First-principles data

reaction Ru(cod)(CO)3* → Ru(cyclo[CCH2CH2CHCHCH2CH2CH])(CO)3* + H* on Ru(0001) precovered with 7.5 O per nm², 1.59 nm² cell, cod: 1,5-cyclooctadiene | harmonic transition-state theory on RPBE//rev-vdW-DF2 (remark: may be too fast, as any rise to the separated fragments isn't counted) | log₁₀ of the reaction probability per gas-surface collision at 300 °C, without blocking by the layer: -15.5
HCOOH* → COOH* + H* on Cp-precovered Rh(211) (1.7 Cp/nm²), supercell area of 1.78 nm² | harmonic transition-state theory on optB88-vdW//rev-vdW-DF2 (remark: the same calculation in rev-vdW-DF2 missed its lab check on clean surfaces' barriers; the barrier may be too high, as the path starts above the reactants' lowest state; the layer rearranges into a higher form than its reference, and a lower one may exist; the search may have missed a lower arrangement of the layer; any barrier to entering the layer is left out; the saddle is mainly another motion than the bond's breaking) | log₁₀ of the reaction probability per gas-surface collision at 300 °C, without blocking by the layer: -0.2